First-principles data

Compound	Space group	Method	Remark	ΔH_mix relative to Ca4RuN4 (P-1) and Sr4RuN4 (P-1) [meV per atom]
Sr5Ca3Ru2N8	P1	SevenNet-0 (machine-learned potential)	doubtful: the cell and its end members may not have kept one structure	-4.757